r2SCAN+D4 run on orthorhombic UB₂C, (001) surface, 4.1 Å thick film finished: work function = 4.49 eV
r2SCAN+rVV10 run on CoSn₂ (I4/mcm), (101) surface, 8.2 Å thick film finished: work function = 4.44 eV
LDA run on TiAu4 (I4/m), (100) surface, 12.9 Å film finished: work function = 5.39 eV
GGA-PBEsol run on HfTi₂Sb (Cmcm), (110) surface, 7.6 Å thick film finished: work function = 3.71 eV
HSE06 run on IrSbAs (P21/c), (001) surface, 8.8 Å film finished: work function = 4.78 eV
GGA-PBEsol run on HfCo₂B₂ (I4/mmm), (100) surface, 5.1 Å thick film finished: work function = 4.66 eV
GGA-PBEsol run on Ta₅Fe (P4/mmm), (110) surface, 9.0 Å thick film finished: work function = 4.69 eV
N12 run on PdNi4, (100) film, about 7 Å thick ({211} on the underlying cubic axes), with Fe for the outermost Ni finished: work function = 4.08 eV